the third intermediate in the aqueous cleavage of the Ta-N bond of TaO(OH)2-NHTaO(OH)2 (a cluster model of the oxidised surface of a nitride of Ta) by HO2⁻ (keeping its O-O bond) (3 further explicit waters, etchant at 1 mol/L, a path on which the metal first binds the new group; at this point: with the bond whole and a new group other than water on the metal) was studied in ωB97M-V/SMD//B3LYP-D4, where its Wiberg bond index of the Ta–N bond to the leaving group equals 0.46, its IAO charge on the central Ta atom equals 1.93 e and its IAO partial charge of the leaving nitrogen atom equals -0.96 e.